Simulation summary

Compound, Symmetry, Case, Theory, Hole effective mass (harmonic mean over directions) [m0]
BiSbS3, "Cm, No. 8", "nanosheet, 2 layers", PBE+D3(BJ), 4.258